CrPd12Zn3 in P4/mmm was studied in hybrid DFT (HSE06), where its density of states within about 0.4 eV of the Fermi level equals 0.566 states/eV per atom, its spin polarisation near the Fermi level equals 34.31 % and its largest spin moment on one atom equals 3.431 μB. Ti₄GaS₈ in F4̄3m was studied in optB86b-vdW, where its density of states within about 0.4 eV of the Fermi level equals 0.665 states/eV per atom. Within PBEsol+U, Mg₂GdLi in I4/mmm is found to have a density of states within about 0.4 eV of the Fermi level of 0.700 states/eV per atom and a largest spin moment on one atom of 7.436 μB. Within DFT (r2SCAN), CoIrSb₂O₈ in P1̄ (-0.75% biaxial strain in the (010) plane) is found to have a density of states within about 0.4 eV of the Fermi level of 0.409 states/eV per atom, an energy relative to the unstrained cell of 0.722 meV/atom and a mean in-plane stress, positive in tension of -1.231 GPa. Within TASK, CoAl₆Ge₂ in P6̄2c is found to have a density of states within about 0.4 eV of the Fermi level of 0.369 states/eV per atom. Ni₆AgAuZn₄ in I4/mmm (on the lattice of Pd6AgAuZn4) was studied in r2SCAN+rVV10, where its density of states within about 0.4 eV of the Fermi level equals 0.762 states/eV per atom. HfZr₅S₆ in P6̄2m was studied in DFT (PBEsol), where its density of states within about 0.4 eV of the Fermi level equals 0.402 states/eV per atom, its shear modulus (Hill average) equals 54.38 GPa, its Young's modulus (Hill average) equals 143.1 GPa, its elastic constant C11 equals 176.2 GPa, its elastic constant C12 equals 109.5 GPa and its elastic constant C13 equals 91.82 GPa. Within MGGAC, Mn₂PdAu₃ in Cmmm is found to have a density of states within about 0.4 eV of the Fermi level of 0.378 states/eV per atom and a largest spin moment on one atom of 4.224 μB. Cu₃Bi in R3̄m was studied in DFT (r2SCAN), where its density of states within about 0.4 eV of the Fermi level equals 0.323 states/eV per atom and its energy relative to the P63/mmc structure equals -2.96 meV/atom. Ga5AlN2As4 in Cm was studied in DFT (LDA), where its density of states within about 0.4 eV of the Fermi level equals 0.039 states/eV per atom. Within DFT (r2SCAN), HfWN₂ in P6̄ (-0.8% biaxial strain in the (10-10) plane) is found to have a density of states within about 0.4 eV of the Fermi level of 0.150 states/eV per atom, an energy relative to the unstrained cell of 2.896 meV/atom and a mean in-plane stress, positive in tension of -4.994 GPa. Co₆Ni₂AgAl₆ in Fmmm was studied in DFT (r2SCAN), where its density of states within about 0.4 eV of the Fermi level equals 0.630 states/eV per atom, its spin polarisation near the Fermi level equals -46.99 % and its largest spin moment on one atom equals 1.587 μB. Within MS0, NbW₃S₂Se₆ in P6̄m2 is found to have a density of states within about 0.4 eV of the Fermi level of 0.190 states/eV per atom. Mg₆Rh₈ZnCd in Cmmm was studied in DFT (r2SCAN), where its density of states within about 0.4 eV of the Fermi level equals 0.722 states/eV per atom. Ti₂Ru₄Ni₂Al₃Si in I4mm was studied in DFT (LDA), where its density of states within about 0.4 eV of the Fermi level equals 0.384 states/eV per atom. Within DFT (PBEsol), WMoRu₅Ir in C2 is found to have a density of states within about 0.4 eV of the Fermi level of 0.844 states/eV per atom and an energy relative to the Amm2 order of 0.383 meV/atom. Within DFT (r2SCAN), Cu₄ZnCdAl₂Te₈ in Amm2 (-0.5% biaxial strain in the (001) plane) is found to have a density of states within about 0.4 eV of the Fermi level of 0.455 states/eV per atom, an energy relative to the unstrained cell of 0.124 meV/atom and a mean in-plane stress, positive in tension of -0.295 GPa. Within DFT (r2SCAN), RhCo₃Ni₂Al₆ in I4/mmm is found to have a density of states within about 0.4 eV of the Fermi level of 0.271 states/eV per atom, a spin polarisation near the Fermi level of 17.09 % and a largest spin moment on one atom of 1.109 μB. Within WC, Sc₆As₄SeS in C2 is found to have a density of states within about 0.4 eV of the Fermi level of 0.342 states/eV per atom. Within SG4, Ag₃AsO₄ in P4̄3n (at 6 GPa) is found to have a density of states within about 0.4 eV of the Fermi level of 0.308 states/eV per atom. Within MS0, Sc5MnPd4 in P4/mmm (spins alternating (110) planes) is found to have a density of states within about 0.4 eV of the Fermi level of 0.654 states/eV per atom. Within DFT (r2SCAN), Sr₂PtAuIn₁₂ in I4/mmm is found to have a density of states within about 0.4 eV of the Fermi level of 0.300 states/eV per atom. Within r2SCAN+D3(BJ), ScMo₂AlIn₃ in Cmmm (Cmmm order with 50% unlike pairs) is found to have a density of states within about 0.4 eV of the Fermi level of 0.531 states/eV per atom. Within DFT (r2SCAN), Sr3Cu2Fe2O5S2 in I4/mmm (+1% biaxial strain in the (001) plane) is found to have a density of states within about 0.4 eV of the Fermi level of 0.224 states/eV per atom, a spin polarisation near the Fermi level of -44.34 %, a largest spin moment on one atom of 3.953 μB, an energy relative to the unstrained cell of 1.970 meV/atom and a mean in-plane stress, positive in tension of 2.300 GPa.